DFT results

A Nb atom occupying a Ta lattice site (Nb<sub>Ta</sub>) in tetragonal Ba3 O7 Ta2 (I4/mmm) (Nb doping level: 25%) was studied in r²SCAN, where its length of lattice vector a equals 4.087 Å, its cell length c equals 21.67 Å, its average distance from the impurity site to the 6 nearest atoms equals 2.080 Å and its volume change per atom equals 0.306 %.

tetragonal Mg2 Pt9 Sb1 (P4/mmm) was studied in r²SCAN, where its length of lattice vector a equals 3.953 Å and its cell length c equals 11.98 Å.